DFT results

trigonal BaSrAl4O8 (P-31m, #162) / r2SCAN / mean high-frequency relative permittivity: 2.925 / orientationally averaged refractive index in the long-wavelength limit: 1.710 / optical birefringence (extraordinary minus ordinary): -0.025
monoclinic BaSr3CaTe5 (Cm, #8) / PBEsol / mean high-frequency relative permittivity: 6.391 / orientationally averaged refractive index in the long-wavelength limit: 2.528
rhombohedral In2GaAl2N5 (R3m, #160), uniaxially strained by +1% along [1-100] / r2SCAN (remark: doubtful) / mean high-frequency relative permittivity: 5.763 / orientationally averaged refractive index in the long-wavelength limit: 2.401
rhombohedral RbSr2TlI6 (R3, #146) / PBEsol / mean high-frequency relative permittivity: 3.608 / orientationally averaged refractive index in the long-wavelength limit: 1.899 / optical birefringence (extraordinary minus ordinary): -0.025
KNa2PO3S (Cm) / GAM / mean high-frequency relative permittivity: 2.675 / orientationally averaged refractive index in the long-wavelength limit: 1.635
triclinic K4ICl7 (P1, #1) / r2SCAN / mean high-frequency relative permittivity: 3.175 / orientationally averaged refractive index in the long-wavelength limit: 1.782
tetragonal Cs5CuO2Te (P4/mmm, #123), under an applied pressure of 1.5 GPa / PBEsol (remark: doubtful) / mean high-frequency relative permittivity: 4.020 / orientationally averaged refractive index in the long-wavelength limit: 2.005
Rb4SeS5 (Cm) / r2SCAN+D4 / mean high-frequency relative permittivity: 3.727 / orientationally averaged refractive index in the long-wavelength limit: 1.930